Q: What does DFT-r2SCAN give for Al$_{5}$GaPd$_{3}$Ru$_{3}$ (Cmm2)?
A: The cell length a is 4.298 Å, the lattice constant b is 12.90 Å, the lattice constant c is 5.932 Å, the mass density is 8.352 g cm⁻³ and the average nearest-neighbor distance is 2.577 Å.

Q: What does DFT-HSE06 give for InAlPAs (P3m1) (-1.5% uniaxial strain along [1-100])?
A: The cell length a is 4.031 Å, the lattice constant c is 6.751 Å, the mass density is 4.287 g cm⁻³, the average nearest-neighbor distance is 2.466 Å, the smallest first-neighbour distance of arsenic is 2.451 Å and the longest As bond length in the first coordination shell is 2.564 Å.